{"compound": "In4SSe2Te", "system": "sheet", "method": "MACE-MPA-0 (machine-learned potential)", "energy of mixing from In4Se3S and In4Te3S as such sheets [meV/atom]": 3.392}